With r2SCAN+rVV10 shifted to the HSE06 gap, we obtain for Rb2TiSe3 in P-1, triclinic a static refractive index n(0) of 2.13, an ε_inf of 4.53, a refractive index at 589 nm of 2.36, a long-wavelength birefringence of 0.226, a birefringence at a wavelength of 589 nm of 0.278 and an absorption threshold for vertical transitions at α = 1 μm⁻¹ of 2.24 eV.
Calculations on MgIn2F4 in I4/mmm, tetragonal with r2SCAN meta-GGA yield an electron effective mass of 0.41 m_0.
Calculations on Li2ScSbO in P4/mmm, tetragonal with r2SCAN meta-GGA yield a volume-normalized absorption cross section of a small nanosphere in water (400–700 nm) of 11 μm²/μm³ and a volume-normalized absorption cross section of a small nanosphere in water (700–1350 nm) of 3.7 μm²/μm³.
Calculations on Li2EuGeSe4 in I-42m with r2SCAN meta-GGA yield a V/N of 24 A^3/atom.
With r2SCAN meta-GGA, we obtain for ScNi5In7 in Imm2, orthorhombic a perceptual lightness L* of 78, a CIELAB a* of -3, a b* coordinate in CIELAB colour space of -1 and a chroma in the CIE L*a*b* colour space of 3.
With r2SCAN meta-GGA, we obtain for SmBS3 in Pna21, orthorhombic (remark: 4f levels left out) a bandgap pressure coefficient α_P of -0.9 meV/GPa, a calculated ∂E_g/∂(ln V) of 0.05 eV, a calculated logarithmic volume derivative of the minimum direct bandgap of 1.03 eV and an inverse volume compressibility of 59.3 GPa.
Calculations on iron antimonate (FeSbO4) in Cmmm, orthorhombic with r2SCAN+U shifted to the HSE06 gap yield an absorption threshold for vertical transitions at α = 1 μm⁻¹ of 3.60 eV, a calculated onset–gap separation (E_onset − E_gap) of 0.37 eV, an absorption threshold for vertical transitions at α = 10 μm⁻¹ of 3.95 eV, a direct optical absorption coefficient α at λ = 589 nm of 0.00 per μm and a photovoltaic efficiency limit of a 0.5 μm film from direct optical transitions of 1.0 %.
With r2SCAN meta-GGA, we obtain for TaSe2 in Fmm2 a mean local plus induced spin moment per Ta atom of 1.24 μB.